Simulation summary

r²SCAN predicts that an In atom (bonded to 6 O; 3.81 Å from the defect) at an O vacancy (charge +2; the missing O was bonded to 2 In and 2 Zn; nearest metals Zn at 2.2 Å, In at 2.3 Å, In at 2.5 Å, Zn at 2.5 Å and In at 3.4 Å) in non-crystalline In–Ga–Zn oxide with [In]:[Ga]:[Zn] = 10:1:1 (remark: not checked against measurements; a learned potential made the glass; without the cell's charged background, about 0.2 eV higher per unit of positive charge; with the core hole its sign may differ) has an initial-state In 1s core-level binding energy shift relative to the In average in the defect-free film of -0.28 eV and a ΔE_B(In 1s, initial state) with respect to the same site in the defect-free cell of 0.05 eV.

r²SCAN predicts that an In atom (bonded to 5 O and 1 H; to 6 O without the defect; 2.00 Å from the defect) at an O vacancy holding one H (charge -1; as H on metal; the missing O was bonded to 1 In, 1 Ga and 2 Zn; nearest metals Zn at 1.9 Å, Zn at 2.0 Å, Ga at 2.2 Å, In at 2.2 Å and Ga at 3.4 Å) in amorphous In-Ga-Zn oxide (In:Ga:Zn = 1:4:1) (remark: not checked against measurements; a learned potential made the glass; metals trap two of the electrons, and in HSE06 such forms are almost never as stable as charge +1; includes a lasting rearrangement of the glass; without the cell's charged background, about 0.2 eV higher per unit of positive charge; with the core hole its sign may differ) has an initial-state In 1s core-level binding energy shift relative to the In average in the defect-free film of 0.25 eV and a ΔE_B(In 1s, initial state) with respect to the same site in the defect-free cell of 0.11 eV.

r²SCAN gives an In atom (bonded to 6 O; 3.72 Å from the defect) at an O vacancy (charge 0; the missing O was bonded to 2 In and 2 Zn; nearest metals In at 1.7 Å, In at 2.0 Å, Zn at 2.1 Å, Zn at 2.5 Å and In at 3.6 Å) in amorphous indium-zinc oxide (1:1 In:Zn) (remark: not checked against measurements; a learned potential made the glass; with the core hole its sign may differ) an initial-state In 1s core-level binding energy shift relative to the In average in the defect-free film of -0.11 eV and a ΔE_B(In 1s, initial state) with respect to the same site in the defect-free cell of 0.00 eV.

r²SCAN predicts that an In atom (with a share of the trapped electrons; neighbours O at 2.18, 2.21 and 2.24 Å; nearest metal Ga at 2.66 Å; 1.88 Å from the defect) at an O vacancy holding one H (charge -1; as H on metal; the missing O was bonded to 1 In, 1 Ga and 1 Zn; nearest metals Ga at 1.6 Å, In at 1.9 Å, Zn at 1.9 Å, Ga at 3.2 Å and In at 3.5 Å) in amorphous InGaZnO4 (cooled at 3 K/ps) (remark: not checked against measurements; a learned potential made the glass; metals trap two of the electrons, and in HSE06 such forms are almost never as stable as charge +1; includes a lasting rearrangement of the glass; without the cell's charged background, about 0.2 eV higher per unit of positive charge; with the core hole its sign may differ) has an initial-state In 1s core-level binding energy shift relative to the In average in the defect-free film of 0.32 eV and a ΔE_B(In 1s, initial state) with respect to the same site in the defect-free cell of -0.02 eV.

r²SCAN gives an In atom (bonded to 6 O; 3.05 Å from the defect) at an O vacancy holding one H (charge -1; as H on metal; the missing O was bonded to 3 In and 1 Ga; nearest metals Ga at 1.6 Å, In at 1.8 Å, In at 2.3 Å, In at 2.7 Å and In at 3.4 Å) in non-crystalline In–Ga–Zn oxide with [In]:[Ga]:[Zn] = 3:1:1 (remark: not checked against measurements; a learned potential made the glass; metals trap two of the electrons, and in HSE06 such forms are almost never as stable as charge +1; without the cell's charged background, about 0.2 eV higher per unit of positive charge; with the core hole its sign may differ) an initial-state In 1s core-level binding energy shift relative to the In average in the defect-free film of -0.08 eV and a ΔE_B(In 1s, initial state) with respect to the same site in the defect-free cell of -0.05 eV.

r²SCAN predicts that an In atom (bonded to 6 O; to 7 O without the defect; 2.36 Å from the defect) at an O vacancy (charge 0; the missing O was bonded to 1 In and 2 Ga; nearest metals Ga at 1.7 Å, Ga at 2.0 Å, In at 2.4 Å, In at 2.9 Å and Ga at 3.7 Å) in amorphous indium-gallium oxide (2:1 In:Ga) (remark: not checked against measurements; a learned potential made the glass; it may ionize in a larger cell; with the core hole its sign may differ) has an initial-state In 1s core-level binding energy shift relative to the In average in the defect-free film of 0.14 eV and a ΔE_B(In 1s, initial state) with respect to the same site in the defect-free cell of 0.10 eV.

r²SCAN gives an In atom (bonded to 6 O; 2.85 Å from the defect) at interstitial H (charge +1; as a hydroxyl; nearest metals Ga at 2.4 Å, In at 2.5 Å, In at 2.8 Å, In at 2.9 Å and In at 3.0 Å) in non-crystalline In–Ga–Zn oxide with [In]:[Ga]:[Zn] = 3:2:1 (remark: not checked against measurements; a learned potential made the glass; without the cell's charged background, about 0.2 eV higher per unit of positive charge; with the core hole its sign may differ) an initial-state In 1s core-level binding energy shift relative to the In average in the defect-free film of 0.39 eV and a ΔE_B(In 1s, initial state) with respect to the same site in the defect-free cell of 0.41 eV.

r²SCAN predicts that an In atom (bonded to 5 O and 1 H; to 6 O without the defect; 2.34 Å from the defect) at an O vacancy holding one H (charge +1; as H on metal; the missing O was bonded to 1 In and 3 Zn; nearest metals Zn at 1.8 Å, Zn at 2.0 Å, In at 2.4 Å, Zn at 2.5 Å and Zn at 3.0 Å) in amorphous indium-zinc oxide (1:3 In:Zn) (remark: not checked against measurements; a learned potential made the glass; without the cell's charged background, about 0.2 eV higher per unit of positive charge; with the core hole its sign may differ) has an initial-state In 1s core-level binding energy shift relative to the In average in the defect-free film of 0.41 eV and a ΔE_B(In 1s, initial state) with respect to the same site in the defect-free cell of 0.41 eV.

r²SCAN predicts that an In atom (bonded to 4 O; to 5 O without the defect; 2.80 Å from the defect) at an O vacancy (charge 0; the missing O was bonded to 3 In and 1 Ga; nearest metals In at 1.7 Å, In at 2.3 Å, Ga at 2.5 Å, Ga at 2.8 Å and In at 2.8 Å) in non-crystalline In–Ga–Zn oxide with [In]:[Ga]:[Zn] = 2:3:1 (remark: not checked against measurements; a learned potential made the glass; with the core hole its sign may differ) has an initial-state In 1s core-level binding energy shift relative to the In average in the defect-free film of 0.07 eV and a ΔE_B(In 1s, initial state) with respect to the same site in the defect-free cell of 0.36 eV.

r²SCAN predicts that an In atom (with a share of the trapped electrons; neighbours O at 2.05, 2.16, 2.40 and 2.50 Å; nearest metal In at 2.78 Å; 4.28 Å from the defect) at interstitial H (charge -1; as a hydroxyl; nearest metals Ga at 2.4 Å, Ga at 2.6 Å, In at 2.6 Å, Ga at 2.7 Å and In at 3.0 Å) in amorphous indium-gallium oxide (1:2 In:Ga) (remark: not checked against measurements; a learned potential made the glass; metals trap two of the electrons, and in HSE06 such forms are almost never as stable as charge +1; without the cell's charged background, about 0.2 eV higher per unit of positive charge; with the core hole its sign may differ) has an initial-state In 1s core-level binding energy shift relative to the In average in the defect-free film of -0.06 eV and a ΔE_B(In 1s, initial state) with respect to the same site in the defect-free cell of -0.46 eV.

r²SCAN predicts that an In atom (bonded to 5 O; 3.42 Å from the defect) at interstitial H (charge +1; as a hydroxyl; nearest metals In at 2.7 Å, In at 2.7 Å, In at 2.8 Å, In at 2.9 Å and In at 3.0 Å) in amorphous indium-gallium oxide (3:1 In:Ga) (remark: not checked against measurements; a learned potential made the glass; includes a lasting rearrangement of the glass; without the cell's charged background, about 0.2 eV higher per unit of positive charge; with the core hole its sign may differ) has an initial-state In 1s core-level binding energy shift relative to the In average in the defect-free film of 0.26 eV and a ΔE_B(In 1s, initial state) with respect to the same site in the defect-free cell of 0.00 eV.

r²SCAN predicts that an In atom (bonded to 6 O; to 5 O without the defect; 2.64 Å from the defect) at interstitial H (charge -1; as a hydroxyl; nearest metals Ga at 2.6 Å, In at 2.6 Å, In at 2.6 Å, Ga at 3.1 Å and In at 3.2 Å) in amorphous indium-gallium oxide (1:1 In:Ga) (remark: not checked against measurements; a learned potential made the glass; it may ionize in a larger cell; metals trap two of the electrons, and in HSE06 such forms are almost never as stable as charge +1; includes a lasting rearrangement of the glass; without the cell's charged background, about 0.2 eV higher per unit of positive charge; with the core hole its sign may differ) has an initial-state In 1s core-level binding energy shift relative to the In average in the defect-free film of -0.38 eV and a ΔE_B(In 1s, initial state) with respect to the same site in the defect-free cell of -0.37 eV.